crystal & symmetry & case & functional & remark & result \\
\hline
Nb4Zn2C & Fd-3m, #227 & - & r2SCAN & - & volume 14.9 Å³/atom \\
Li7NbO6 & R3 & - & r2SCAN & - & shear modulus 62 GPa; Young's modulus 156 GPa \\
MnZn15 & P-6m2, #187 & - & r2SCAN & - & energy of formation -0.02 eV/atom \\
Sr4Pd5Zn3 & P-6m2, #187 & - & r2SCAN & - & density 6.26 g/cm³; energy above competing phases 58 meV/atom; cohesive energy 3.24 eV/atom; states at Fermi level 0.43 per eV per atom \\
Zr8N5 & P-4m2 & dilute Cu solute & r2SCAN & - & heat of solution of Cu 1.11 eV; heat of solution of Cu at saturation 1.52 eV; change of volume by one atom of Cu 14.6 Å³; excess of the heat at saturation over that from the element 0.41 eV \\
Hf4In2CN & P-3m1, #164 & neutral missing N atom (VN) & r2SCAN & - & change of the net moment by a vacancy 0.00 μB \\
Mg2HgS3(100) & Fdd2, #43 & - & LDA & - & surface energy 0.59 J/m2 \\
double perovskite La2MgIrO6(11-2) & - & - & r2SCAN & - & surface energy 1.52 J/m2 \\
LiCr2B6 & P6/mmm & - & r2SCAN & - & volume 7.8 Å³/atom \\
Nb6OsPd(221) & Pm-3, #200 & - & r2SCAN & - & surface energy 2.73 J/m2 \\
Hf4Se(112) & I-42d, #122 & - & r2SCAN & - & surface energy 1.53 J/m2 \\
C2S2F4 & Pbca, #61 & substitutional Ga impurity at the C site (GaC) & the study of a defect (r2SCAN+rVV10, along one configuration coordinate) & relaxed again to a volume 10% smaller than its try's & width of the defect's emission band at half its height, at 300 K 0.54 eV; defect's Huang-Rhys factor 13.2 \\